{"formula": "unsupported 8-cation-layer ZrO₂ (210) slab cleaved from the antipolar Pbca phase", "case": "Miller indices referred to a 10.1 × 5.3 × 5.1 Å cell, clean surface", "xc": "one-shot HSE06 on r2SCAN+rVV10 orbitals and geometries", "remark": "this method missed its lab check; the k-mesh can miss a band edge", "ionisation energy (from the bulk band edge, mean of both faces) [eV]": 7.01}
{"formula": "slab model of the tetragonal HfO₂ (101) surface (P42/nmc, free-standing, 6 cation layers)", "case": "indexed on a 3.6 × 3.6 × 5.2 Å cell, bare, doped with 2 N for O and 1 O vacancy per 45 Å² cell, dopants in the outermost cation layer", "xc": "one-shot HSE06 on r2SCAN+rVV10 orbitals and geometries", "remark": "not checked against measurements; the doped film is only metastable; the k-mesh can miss a band edge", "ionisation energy (face near the dopants) [eV]": 6.88, "ionisation energy (far face) [eV]": 6.58, "electron affinity (face near the dopants) [eV]": 2.19, "electron affinity (far face) [eV]": 1.88, "calculated band gap (counting any surface states) [eV]": 4.70}